DFT results

When an O DB (two Al backbonds) + H near the a-Al2O3/ML-MoS2 interface (0.9 Å into the a-Al2O3 from interface 2) is calculated with HISS (remark: one site in one model; shallow levels aren't counted; a lower structure may be missing), the charge state stable throughout the bandgap of single-layer MoS2 is 0.00 e.
We ran HISS on interstitial H near the interface of h-BN on monolayer MoS2 (3.6 Å into the h-BN from interface 2, bonded to 1 N at charge +1, bonded to 2 B at charge -1) (remark: one site in one model; shallow levels aren't counted; includes a wider rearrangement of the stack) and found that its charge state stable throughout the bandgap of single-layer MoS2 is 1 e.
We ran r²SCAN+rVV10 on H_i near the a-HfO2/1L-MoS2 interface (interface 1, depth 4.3 Å into a-HfO2, CN(Hf) = 1 and CN(O) = 1 for charge +1, CN(Hf) = 2 for charge -1) (remark: one site in one model; shallow levels aren't counted) and found that its charge state stable throughout the bandgap of single-layer MoS2 is 1 e.